Calculated properties

* H2_ads on iridium (211): rev-vdW-DF2 (remark: some starts fell apart, so it may be short-lived) H-H bond length within the adsorbate 0.75 Å